Calculated properties

Al (space group Fm-3m), B step (close-packed, with a triangular microfacet) on the (111) surface, not reconstructed, height of one monolayer
functional: DFT (PBEsol)
remark: the same calculation in r2SCAN+rVV10 missed its lab check
step formation energy per length (extrapolated to an isolated step from terraces 5.7 to 15.6 Å wide): 93.1 meV/Å

Cu (space group Fm-3m), step along [011] on the (100) surface, not reconstructed, height of one monolayer
functional: r2SCAN+rVV10 on rescaled PBEsol geometries
remark: this method missed its lab check
step formation energy per length (extrapolated to an isolated step from terraces 3.8 to 13.9 Å wide): 69.1 meV/Å

NiAl (space group Pm-3m), step along [010] on the Al-ended (100) surface, unreconstructed, one layer high
functional: DFT (PBEsol)
remark: the same calculation in r2SCAN+rVV10 missed its lab check; not converged with the slab's thickness or the k-mesh
step formation energy per length (extrapolated to an isolated step from terraces 5.7 to 14.3 Å wide): 4.0 meV/Å